Q: What does DFT (PBEsol) give for CuPtF6 (P-1)?
A: The B_0 is 37 GPa.

Task: estimate the MACE-MPA-0 (machine-learned potential) result for Nb8Mn (I4/mmm).
Answer: B_0 179 GPa

Q: What does PET-OMat-S (machine-learned potential) give for Pb3ZnSTe3 (R3m)?
A: The B_0 is 23 GPa.

Q: What does hybrid DFT (HSE06) give for Zr2Te (P63/mmc)?
A: The B_0 is 102 GPa.

Q: What does DFT (PBEsol) give for InGaAl4As4P2 (Cm)?
A: The B_0 is 73 GPa.

Q: What does DFT (PBEsol) give for MnFeCoPt (I-4m2) (remark: not the ground state)?
A: The B_0 is 243 GPa.

Q: What does DFT (PBEsol) give for Hf3Zr2In3 (Immm) (at the lattice parameters of Hf3Ti2In3)?
A: The B_0 is 142 GPa.

Task: estimate the EAM (force field) result for TiCoNiCu (Pmmm) (remark: doubtful: it relaxed to a cell whose proportions differ from the given one's by over 8%).
Answer: B_0 123 GPa

Q: What does PET-OMat-S (machine-learned potential) give for MgHg6Se5Te2 (R3m)?
A: The B_0 is 38 GPa.

Task: estimate the PET-OMat-S (machine-learned potential) result for InGa2BAs4 (R3m).
Answer: B_0 64 GPa

Q: What does PET-OMat-S (machine-learned potential) give for Ti3Fe4Ga (P4/mmm)?
A: The B_0 is 173 GPa.

Q: What does DFT (LDA) give for Pb2SnS3 (Pmmn)?
A: The B_0 is 62 GPa.

Task: estimate the PET-MAD-S 1.6 (machine-learned potential) result for Mg2SnCdTe4 (C2/m).
Answer: B_0 46 GPa

Q: What does PET-OMat-S (machine-learned potential) give for MgPtGa (I4mm)?
A: The B_0 is 100 GPa.

Task: estimate the PET-OMat-S (machine-learned potential) result for Rh8Ge (I4/mmm).
Answer: B_0 229 GPa

Task: estimate the SevenNet-0 (machine-learned potential) result for Ta4Hf5 (P-3m1).
Answer: B_0 134 GPa